Calculated properties

Crystal  Symmetry  System  Theory  Remark  Result
OH-terminated amorphous InGaZnO₄ (6.9 OH nm⁻²)  -  O atom (bonded to Mo, and to Zn of the surface) of intact adsorbed MoO2Cl2, 0.86 nm⁻² coverage  HSE06 ΔSCF on r2SCAN+rVV10 geometries  its lab check passed, but had no case like this; one small patch, and a learned potential made the glass; the surface is metastable, as it has a lower form; partly dissociated, with a bond stretched by over 18%; at best metastable, as a reacted form is lower; a bond of the surface opens  oxygen 1s ionisation energy referred to the adsorbate-free surface's vacuum level after calibration against a single measured line 535.95 eV; ΔBE(O 1s) vs. the substrate peak 1.41 eV
acetic acid adsorbed on hydroxylated monoclinic HfO2(001), with 7.6 bridging OH per nm²  -  molecularly adsorbed at 0.95 per nm²  RPA@PBEsol//r2SCAN+rVV10  not checked against measurements; at best metastable, as a reacted form is lower in r2SCAN+rVV10  E_ads (negative for stable adsorption) -1.16 eV
amorphous SiO2 with 4.1 OH per nm²  -  reaction C2H5O* + H* → EtOH at a full inhibitor layer of ethanol (bound by EtOH + OH* → C2H5O* + H2O; 3.4 per nm²), 1.45 nm² cell  transition-state theory on HSE06-D3(BJ)//r2SCAN+rVV10  r2SCAN+rVV10 missed its lab check on layers' densities and losses; a lower path may exist; one patch of a glass that a learned potential made; the adsorbed product is no minimum; the loss may only thin the layer; the products lie above the transition state; the slab has a lower form  log10 of the net turnover frequency in s⁻¹ at 150 °C, neglecting competing reactions -7.1; log10 of the net turnover frequency in s⁻¹ at 250 °C, neglecting competing reactions -2.7; log10 of the net turnover frequency in s⁻¹ at 350 °C, neglecting competing reactions 0.0; log10 of the net turnover frequency in s⁻¹ at 450 °C, neglecting competing reactions 1.8
a 4-atom Sb cluster on Ru(0001)  -  lowest form found, unreacted with the surface  r2SCAN+rVV10  this method missed its lab check; a larger cell may hold a lower, longer shape  per-atom dissociation energy of the supported cluster into isolated adatoms 0.02 eV; ΔE for detaching one adatom to infinite separation on the surface -0.05 eV; binding energy per atom relative to free atoms (positive = bound) 4.73 eV; energy cost of dividing into two surface-bound clusters with 2 and 2 atoms -0.01 eV
splitting of surface-bound N₂H₄ into 2 surface-bound NH₂ fragments on iridium(111) with a pre-existing fluorine coverage of 13.6 atoms per nm²  -  surface cell area 1.03 nm²  harmonic transition-state theory on RPBE//rev-vdW-DF2  any barrier to entering the layer is left out; no saddle, and the path may rise further  log₁₀ of the reaction probability per gas-surface collision at 300 °C, without blocking by the layer 0.0
NH₂/NH-terminated β-Si₃N₄(0001) (6.0 NH₂/nm², 6.0 NH/nm²)  -  etch step (*N)2(*NH)GeF + H2O(g) → (*N)2GeF(OH)···*NH2 (H2O adding across the Ge-N back bond (to *NH); Ge in place of the reacting Si atom), 1.50 nm² surface cell  transition-state theory on HSE06-D3(BJ)//r2SCAN+rVV10 with a ωB97M-V cluster correction  r2SCAN+rVV10 missed its lab check on barriers  base-10 logarithm of the reaction rate in s⁻¹ per unoccupied site, starting from the gaseous reactant at 1 Torr and 25 °C -16.0; base-10 logarithm of the reaction rate in s⁻¹ per unoccupied site, starting from the gaseous reactant at 1 Torr and 250 °C -8.5; base-10 logarithm of the reaction rate in s⁻¹ per unoccupied site, starting from the gaseous reactant at 1 Torr and 600 °C -4.3; log10 of the forward rate constant (s⁻¹) at 25 °C, starting from the adsorbed reactant -12.9; log10 of the forward rate constant (s⁻¹) at 250 °C, starting from the adsorbed reactant -2.7; log10 of the forward rate constant (s⁻¹) at 600 °C, starting from the adsorbed reactant 2.7
molybdenite (MoS₂)  #194  2H polytype, at the measured lattice  r2SCAN  -  phonon ω_max (120-site supercell, no LO/TO splitting) 476 cm-1
(2×1)-reconstructed Si(100) surface with each dimer capped by one NH₂ and one H and all NH₂ on the same side of the row  -  band of the Si-N stretch of NH2 bonded to Si (mixed with the motion of the slab's own bonds; 4 modes per cell), cell area 1.2 nm²  rev-vdW-DF2  -  average length of the stretching bonds 1.758 Å
hydrogen-covered Si(001)-(2×1) surface, apart from the reaction site, with one arsenic atom directly underneath that site  -  reaction SiHCl3(g) → SiHCl2* + Cl* (dissociative adsorption) at the two atoms of one dimer (bare Si and bare Si), 2.36 nm² surface cell  transition-state theory on rev-vdW-DF2//r2SCAN+rVV10  r2SCAN+rVV10 missed its lab check on barriers  log₁₀ of the rate of crossing the barrier from the gas, per free site, in s⁻¹, at p = 1 Torr and T = 400 °C 0.9; log₁₀ of the rate of crossing the barrier from the gas, per free site, in s⁻¹, at p = 1 Torr and T = 600 °C 1.0; log₁₀ of the rate of crossing the barrier from the gas, per free site, in s⁻¹, at p = 1 Torr and T = 800 °C 1.0; log₁₀ of the rate of crossing the barrier from the gas, per free site, in s⁻¹, at p = 1 Torr and T = 1000 °C 1.1; base-10 logarithm of the rate constant (s⁻¹) at 400 °C, with the adsorbed state as the initial state 9.4; base-10 logarithm of the rate constant (s⁻¹) at 600 °C, with the adsorbed state as the initial state 9.8
reaction of Mo(CH₂CHCHCH₂)₃ gas with 3 CH₃OH gas to form solid molybdenum, 6 C₂H₄(g) and 3 HCHO(g)  -  -  r2SCAN+rVV10//rev-vdW-DF2  this method missed its lab check, putting depositions too far uphill  ΔE_elec of reaction 4.22 eV; reaction free energy ΔG(T = 200 °C, p_i = 1 bar for each gas) -0.37 eV; reaction free energy ΔG(T = 300 °C, p_i = 1 bar for each gas) -1.21 eV; reaction free energy ΔG(T = 400 °C, p_i = 1 bar for each gas) -2.03 eV
gaseous AsH2(NCO)⁺  -  doublet, cation of: (isocyanato)arsine  ωB97X-D3(BJ)  -  Hirshfeld charge of the arsenic atom 0.66 e; charge on each hydrogen atom by Hirshfeld partitioning 0.10 e; Hirshfeld charge on the isocyanato ligand 0.13 e; net Hirshfeld spin population at the As site 0.62; per-atom H Hirshfeld spin population 0.07; Hirshfeld spin population on the isocyanato ligand 0.26